Calculated properties

Within r2SCAN meta-GGA, hexagonal MgCu$_{3}$Ga$_{2}$ (P6$_{3}$/mmc, #194) is found to have a cell parameter a of 4.157 angstrom, a unit cell dimension c of 11.33 angstrom, a density ρ of 6.938 g/cm³, a mean NN distance of 2.521 angstrom and a smallest interatomic separation of 2.439 angstrom.